{"compound": "Ni3Ga2Al", "space_group": "P-3m1", "system": "Si substituting for Ga, 1 in 12", "method": "PET-MAD-S 1.6 (machine-learned potential)", "substitution energy E_sub [eV]": -0.09}
{"compound": "chalcopyrite CdGeP₂", "space_group": "I4̄2d, no. 122", "system": "Ni_{Ge}, 1 in 8", "method": "r²SCAN+rVV10", "substitution energy E_sub [eV]": 1.32}
{"compound": "In₃Ga₃As₂Sb₄", "space_group": "Pmm2, no. 25", "system": "Cd_{Ga} (site 1 of 3), 1 in 6", "method": "DFT-r2SCAN", "substitution energy E_sub [eV]": 0.64}
{"compound": "gamma TiAl", "system": "Ag_{Ti}, 1 in 16", "method": "DFT-HSE06", "substitution energy E_sub [eV]": 1.05}
{"compound": "Pt-Pd-Zn compound PtPd₉Zn₂", "space_group": "P4/mmm, no. 123", "system": "Ag_{Pd} (site 1 of 4), 1 in 36", "method": "r²SCAN+SOC", "remark": "doubtful: it includes the strain energy of another functional's geometry", "substitution energy E_sub [eV]": 0.10}
{"compound": "Sc₆SnSe₅ (scandium tin selenide)", "space_group": "C2/m, no. 12", "system": "Ta_{Sc} (site 1 of 2), 1 in 24", "method": "DFT-PBEsol", "substitution energy E_sub [eV]": 3.49}
{"compound": "TiNi2ZnAl4", "space_group": "I4/mmm", "system": "Sc substituting for Ti, 1 in 4", "method": "DFT-r2SCAN", "substitution energy E_sub [eV]": 0.17}
{"compound": "Cd3HgZnS5", "space_group": "P1", "system": "Ga substituting for Cd (site 1 of 3), 1 in 9", "method": "DFT-PBEsol", "substitution energy E_sub [eV]": 0.54}
{"compound": "Ru₂Si (ruthenium silicide)", "space_group": "Pnma, no. 62", "system": "Fe_{Ru} (site 2 of 2), 1 in 16", "method": "DFT-PBEsol", "substitution energy E_sub [eV]": 0.22}
{"compound": "Hf-Mo-Fe compound HfMoFe₄", "space_group": "F4̄3m, no. 216", "system": "Sc_{Hf}, 1 in 4", "method": "DFT-PBEsol", "substitution energy E_sub [eV]": 0.39}
{"compound": "delta′-Ti₂N", "system": "Se_{N}, 1 in 10", "method": "r²SCAN+SOC", "remark": "doubtful: it includes the strain energy of another functional's geometry", "substitution energy E_sub [eV]": 4.94}
{"compound": "Sr4Ti4O11", "space_group": "Pmm2", "system": "N substituting for O (site 1 of 5), 1 in 22", "method": "DFT-PBEsol", "substitution energy E_sub [eV]": 3.16}
{"compound": "chalcopyrite CuAlS₂", "space_group": "I4̄2d, no. 122", "system": "vanadium atom occupying a Cu lattice site, 1 in 10", "method": "r²SCAN+rVV10", "substitution energy E_sub [eV]": 0.98}
{"compound": "SrMg2CrN4", "space_group": "Pmn21", "system": "P substituting for N (site 1 of 3), 1 in 16", "method": "DFT-HSE06", "substitution energy E_sub [eV]": 0.83}
{"compound": "hexagonal LiO", "space_group": "P6₃/mmc, no. 194", "system": "Ca_{Li} (site 1 of 2), 1 in 36", "method": "DFT-r2SCAN", "substitution energy E_sub [eV]": 0.48}
{"compound": "BaBiBS4", "space_group": "P-1", "system": "Zn substituting for B, 1 in 6", "method": "DFT (LDA)", "remark": "doubtful: it includes the strain energy of another functional's geometry", "substitution energy E_sub [eV]": 1.51}
{"compound": "WMoO₄ (tungsten molybdenum oxide)", "space_group": "C2/m, no. 12", "system": "In_{Mo}, 1 in 6", "method": "r²SCAN-L", "remark": "doubtful: it includes the strain energy of another functional's geometry", "substitution energy E_sub [eV]": 1.93}
{"compound": "In₅GaN₆ (indium gallium nitride)", "space_group": "R3, no. 146", "system": "O_{N} (site 4 of 4), 1 in 12", "method": "DFT-HSE06", "remark": "doubtful: it includes the strain energy of another functional's geometry", "substitution energy E_sub [eV]": -2.00}
{"compound": "CsCl-type RuSi", "space_group": "Pm3̄m, no. 221", "system": "Cr_{Ru}, 1 in 16", "method": "MACE-MPA-0 (machine-learned potential)", "substitution energy E_sub [eV]": 1.27}
{"compound": "Pb₅Ge₃O₁₁", "space_group": "P3, no. 143", "system": "Bi_{Pb} (site 7 of 9), 1 in 15", "method": "DFT-PBEsol", "substitution energy E_sub [eV]": 1.47}
{"compound": "CaAuAs (calcium gold arsenide)", "space_group": "P31m, no. 157", "system": "Ge_{As} (next to 3 Au and 6 Ca), 1 in 9", "method": "DFT (LDA)", "remark": "doubtful: it includes the strain energy of another functional's geometry", "substitution energy E_sub [eV]": 0.69}
{"compound": "Ga₂Te₅ (gallium telluride)", "space_group": "I4/m, no. 87", "system": "Na_{Te} (4-fold site), 1 in 20", "method": "DFT-r2SCAN", "substitution energy E_sub [eV]": -1.03}
{"compound": "Ru", "system": "Sb_{Ru}, 1 in 36", "method": "BEEF-vdW", "remark": "doubtful: it includes the strain energy of another functional's geometry", "substitution energy E_sub [eV]": 0.79}
{"compound": "WSTe", "system": "Sb_{Te} in a sheet, 1 in 12", "method": "PET-OMat-S (machine-learned potential)", "substitution energy E_sub [eV]": 0.72}
{"compound": "Zr₃O (zirconium oxide)", "space_group": "P6₃22, no. 182", "system": "Nb_{Zr}, 1 in 18", "method": "DFT-PBEsol", "substitution energy E_sub [eV]": 0.73}
{"compound": "TiCoSi (titanium cobalt silicide)", "space_group": "P31m, no. 157", "system": "Rh_{Si} (next to 6 Co and 3 Ti), 1 in 9", "method": "DFT-r2SCAN", "substitution energy E_sub [eV]": 1.96}
{"compound": "ScNi2Ge3", "space_group": "Fmmm", "system": "Pt substituting for Ni (5-fold site), 1 in 8", "method": "DFT-HSE06", "remark": "doubtful: it includes the strain energy of another functional's geometry", "substitution energy E_sub [eV]": -0.34}
{"compound": "Mg-Rh-Zn compound Mg₂Rh₉Zn", "space_group": "P4/mmm, no. 123", "system": "Ru_{Rh} (site 1 of 4), 1 in 36", "method": "DFT-r2SCAN", "substitution energy E_sub [eV]": 0.55}
{"compound": "FeCo5Ga6", "space_group": "C2/m", "system": "Cd substituting for Ga (next to 6 Co and 2 Fe), 1 in 12", "method": "DFT-HSE06", "substitution energy E_sub [eV]": 1.99}
{"compound": "FeSi₂ (iron silicide)", "space_group": "P4/mmm, no. 123", "system": "Rh_{Si}, 1 in 16", "method": "AM05", "remark": "doubtful: it includes the strain energy of another functional's geometry", "substitution energy E_sub [eV]": 0.60}
{"compound": "Zn2SiO4-V", "space_group": "Imma", "system": "Bi substituting for Si, 1 in 4", "method": "DFT-HSE06", "substitution energy E_sub [eV]": 7.26}
{"compound": "La-Ga-Al compound La₂GaAl₇", "space_group": "P4mm, no. 99", "system": "Y_{La} (next to 12 Al and 4 Ga), 1 in 8", "method": "DFT-r2SCAN", "substitution energy E_sub [eV]": 0.63}